DFT results

| crystal | space group | case | method | volume [Å³ per atom] |
|---|---|---|---|---|
| L12 Pd3Fe | Pm-3m | (001) in-plane biaxial strain of -1.2% | MEAM (force field) | 14.1 |
| HgMg2SeTe2 | I-4m2 | - | WC | 31.1 |
| Pb2TiVS6 | Pmm2 | (001) in-plane biaxial strain of -0.8% | LDA | 21.4 |
| CsCl-type CuZr | - | (111) in-plane biaxial strain of +3% | EAM (force field) | 17.4 |
| SnGe2S3 | P4/mmm | - | PBEsol | 20.7 |
| RuAu4 | R-3m | (0001) in-plane biaxial strain of -0.75% | PBE | 17.0 |
| YCoC2 | Amm2 | - | PBE | 12.1 |
| LaYSc2O6 | I-42m | - | MACE-MPA-0 (machine-learned potential) | 13.0 |